| Crystal | Functional | Remark | Ideal work of separation [J/m^2] |
|---|---|---|---|
| Fd-3m TiW(111) [bcc (111)] on P-3m1 CaMg2Sb2(0001), fit 4 | r²SCAN+rVV10 | this method failed a lab check: work of separation | 2.29 |